Q: What does r2SCAN+rVV10 with HSE06 band edges give for Pm-3m NbRh3(100) on P-3m1 Mg3Sb2(0001) (remark: this method failed a lab check: a barrier's change between two metals on one substrate)?
A: The Schottky barrier to the conduction band is -0.417 eV and the Schottky barrier to the valence band is 0.934 eV.